Calculated properties

Task: estimate the transition-state theory on rev-vdW-DF2//r2SCAN+rVV10 result for the reaction Mo(CO)3(cht·H)* + H2 → MoH(CO)3* + cht·H2 on amorphous SiO2 with 4.1 OH per nm², carrying the product of O-H* + Mo(cht)(CO)3 → O-Mo(CO)3(cht·H)* (1.45 nm² cell, gas at 10 Pa) (remark: not checked against measurements; one patch of a glass that a learned potential made; the slab has a lower form).
Answer: Arrhenius activation energy Ea with the adsorbed state as initial state, T = 250 °C 1.13 eV, common logarithm of the forward reaction rate coefficient (per second, from the adsorbed state) at 250 °C -0.4, log10 of the backward rate constant (s⁻¹) at 250 °C 6.0, Arrhenius activation energy for desorption of the gaseous product at 250 °C 0.95 eV, log10(k_des/s⁻¹) of the gaseous product at 250 °C 9.5 and log10 of the reaction probability at 250 °C -13.4